Computed values

rev-vdW-DF2 predicts that an ordered monolayer of the amine C18H39N (R-NH2 → RNH2*, R = octadecyl) on bare Pt(111) (3.75 molecules per nm², 1 per cell) (remark: this kind of calculation missed its lab check; such tilts were far too large) has a tilt of the tails from the surface normal of 48 degrees. rev-vdW-DF2 gives an ordered monolayer of the amine C18H39N (R-NH2 → RNH2*, R = octadecyl) on (111) face of bare iridium (5.24 molecules per nm², 1 per cell) (remark: this kind of calculation missed its lab check; such tilts were far too large) a tilt of the tails from the surface normal of 4 degrees.